Calculated properties

Within r²SCAN, an O atom (bonded to 3 In and 1 Zn at 1.96 to 2.41 Å) in In-Zn-O in the amorphous phase (In:Zn at. ratio 2:1) (quenched, defect-free, sample ID 1) (remark: such values missed their lab check; a learned potential made the glass) is found to have an electric quadrupole coupling constant C_Q of the O-17 nucleus of 3.32 MHz and a quadrupole asymmetry parameter η of 0.64. Within PBEsol + Boltzmann transport with a constant mean free path, LuAl (space group Pbcm) (structure optimized with r2SCAN, axes chosen so that b > a > c) (remark: the same calculation in r2SCAN missed its lab check; the mean Hall coefficient's sign depends on the scattering that is assumed) is found to have a weak-field ordinary Hall coefficient at 295 K with the magnetic field along the a axis of -1.61 ×10⁻¹⁰ m³/C, an ordinary Hall coefficient R_0 at 295 K in a weak field parallel to b (negative for electron-like carriers) of -0.605 ×10⁻¹⁰ m³/C, a R_H (ordinary, B → 0, B ∥ c, T = 295 K, negative if electron-like) of 1.61 ×10⁻¹⁰ m³/C and a direction-averaged ordinary low-field Hall coefficient R_H at 295 K (negative for electrons) of -0.202 ×10⁻¹⁰ m³/C. Within RPBE//r2SCAN+rVV10, the reaction Ni(CH3COO)* + Cl* → Ni vacancy + NiCl(CH3COO)(g) at a top Ni atom (originally bonded to 5 Cl) on NiCl2 surface with (10-14) orientation (A = 1.44 nm² per surface cell) (remark: not checked against measurements) is found to have a desorption energy of the volatile etch product of 1.15 eV. Within ωB97M-V//ωB97X-D3(BJ), the gas-phase dissociative electron attachment e⁻ + Se(OH)(OiPr) → Se(OH) + OiPr⁻ (remark: not checked against measurements) is found to have a thermochemical reaction threshold ΔE(0 K) of 0.73 eV. Within HSE06 on r2SCAN geometries, an In atom (neighbours O at 2.03, 2.12, 2.18 and 2.24 Å; H at 1.86 Å; nearest metal Zn at 2.83 Å; 1.86 Å from the defect) at an O vacancy holding one H (charge +1; as H on metal; the missing O was bonded to 4 In; nearest metals In at 1.9 Å, In at 2.2 Å, In at 2.5 Å, Zn at 2.9 Å and In at 2.9 Å) in In-Zn-O in the amorphous phase (In:Zn at. ratio 1:2) (remark: such values missed their lab check, which had only other elements; a learned potential made the glass) is found to have a ¹¹⁵In nuclear quadrupole coupling constant (C_Q) of -221 MHz and a quadrupole asymmetry parameter η of 0.61. Within LAK on r2SCAN+rVV10 geometries, hexagonal MoSe2 (2H, P63/mmc) with 12.5% Ta occupancy of the Mo site (2.0×10²¹ Ta atoms/cm³) (layered bulk, neutral dopants in a periodic supercell, undoped r2SCAN+rVV10 lattice parameters, without SOC) (remark: not checked against measurements) is found to have a shift upon doping of the lowest component of the split minority-spin CBM of 0.089 eV, a minority-spin spectral weight of the lowest CBM sublevel of 77 %, a doping-induced energy shift of the second-lowest CBM sublevel, minority spin of 0.217 eV and a spectral weight of the next-to-lowest minority-spin level formed by the splitting of the bottom of the conduction band of 14 %. Within RPBE//rev-vdW-DF2, the reaction 1/2 [NiCl2]2(g) + 6 SiH2I2(g) → NiSi2(s) + 3 SiI4(g) + SiCl2(g) + 6 H2(g) (remark: this method missed its lab check, putting depositions too far uphill) is found to have a reaction energy from total electronic energies of -1.28 eV, a reaction Gibbs energy at 200 °C with all gaseous species at partial pressures of 1 bar of -2.68 eV, a reaction Gibbs energy at 300 °C with all gaseous species at partial pressures of 1 bar of -2.92 eV and a reaction Gibbs energy at 400 °C with all gaseous species at partial pressures of 1 bar of -3.18 eV. EtCOOH adsorbed on Si(100)-(2×1), with one H on each dimer atom (not dissociated, surface concentration 0.85E14 cm-2) was studied in r2SCAN+rVV10 (remark: not checked against measurements; at best metastable, as a reacted form is lower in r2SCAN+rVV10), where its adsorbate binding energy E_b (more negative = stronger binding) equals -0.36 eV. Within unimolecular rate theory on ωB97M(2)//PBE0-D3(BJ), gaseous Ru(C2H5)Cp(CO)2 (10 Pa in a N2 background of 100 Pa) (remark: the same calculation in ωB97M-V missed its lab check on main-group rates) is found to have a log10 of an upper bound on the total one-step unimolecular decomposition rate in s⁻¹ at 100 °C of -2.3, a log10 of an upper bound on the total one-step unimolecular decomposition rate in s⁻¹ at 200 °C of 2.0, a log10 of an upper bound on the total one-step unimolecular decomposition rate in s⁻¹ at 300 °C of 4.7, a log10 of an upper bound on the total one-step unimolecular decomposition rate in s⁻¹ at 400 °C of 6.1 and a lower bound on decomposition temperature T_dec, defined by a total one-step unimolecular rate of 0.01 s⁻¹ of 105 °C. oxygen interstitial close to the amorphous HfO2/amorphous In3GaZn2O8 interface (1.8 Å into the amorphous In3GaZn2O8 from interface 1, bonded to 1 Hf + 1 O at charge +2, bonded to 1 Hf + 2 Zn at charge -2) was studied in HSE (remark: one site in one model; a metastable level; the glass itself may hold the carrier; its depth differs with its charge; this method missed its lab check; includes rebonding), where its configuration coordinate displacement ΔQ for the 0/-1 transition equals 12.6 amu^½ Å. the InMe3/Ta(110) adsorption system with no coadsorbates (not dissociated, surface concentration 0.81E14 cm-2) was studied in rev-vdW-DF2 (remark: the same calculation in r2SCAN+rVV10 missed its lab check; at best metastable, as a reacted form is lower in r2SCAN+rVV10), where its adsorbate binding energy E_b (more negative = stronger binding) equals -2.05 eV. Within CCSD(T)//ωB97X-D3(BJ), the gas-phase dissociative ionization e⁻ + GaMe(OH) → Ga(OH) + CH3⁺ + 2 e⁻ (remark: not checked against measurements) is found to have a thermochemical reaction threshold ΔE(0 K) of 10.67 eV. An O atom (bonded to 2 In and 1 Ga; to 2 In, 1 Ga and 1 Zn without the defect; 4.00 Å from the defect) at an O vacancy holding one H (charge +1; as H on metal; the missing O was bonded to 3 In and 1 Zn; nearest metals In at 1.9 Å, In at 2.2 Å, In at 2.3 Å, Ga at 3.5 Å and Zn at 3.5 Å) in amorphous In-Ga-Zn-O (In:Ga:Zn = 2:1:1) was studied in LAK on r2SCAN geometries (remark: such values missed their lab check; a learned potential made the glass; includes a lasting rearrangement of the glass; the sign means little, as η is near 1), where its electric quadrupole coupling constant C_Q of the O-17 nucleus equals -2.96 MHz. Within unimolecular rate theory on CCSD(T)//PBE0-D3(BJ), gaseous cyclo[C(O)CH2CHCHCHCHCHCH] (10 Pa in a N2 background of 100 Pa) (remark: the same calculation in ωB97M-V missed its lab check on main-group rates; faster routes may be missing; a species has a lower, rearranged form) is found to have a log10 of an upper bound on the total one-step unimolecular decomposition rate in s⁻¹ at 100 °C of -34.8, a log10 of an upper bound on the total one-step unimolecular decomposition rate in s⁻¹ at 200 °C of -24.0, a log10 of an upper bound on the total one-step unimolecular decomposition rate in s⁻¹ at 300 °C of -16.9, a log10 of an upper bound on the total one-step unimolecular decomposition rate in s⁻¹ at 400 °C of -11.9 and a lower bound on decomposition temperature T_dec, defined by a total one-step unimolecular rate of 0.01 s⁻¹ of 755 °C. interstitial H in amorphous InGaZnO4 of low density (4.75 g/cm³) (168-atom sample no. 3, Fermi level at the conduction band minimum, against ½H2) was studied in DD-PBE0 (remark: a learned potential made the glass; not checked against measurements), where its defect formation energy at the lowest-energy site, q = +1 equals -0.53 eV and its formation energy at the most stable site in charge state -1 (hydride only at charge -1) equals -0.56 eV. A phosphorus atom occupying a nitrogen lattice site in beta-Si3N4 (space group P6_3/m) (charge -1, spin 1/2, on the N site with 3 Si at a mean 1.74 Å, about C1 symmetry, nucleus: Si with 4 N at 1.71 to 1.73 Å, 4.77 Å from the atom with the most spin) was studied in HSE (remark: this charge is never the stable one), where its site spin magnetisation (Voronoi-cell integration) equals 0.018 electrons, its s-orbital spin population in the atom's PAW sphere equals 0.008 electrons, its p-orbital spin population in the atom's PAW sphere equals 0.009 electrons and its d-orbital spin population in the atom's PAW sphere equals 0.001 electrons.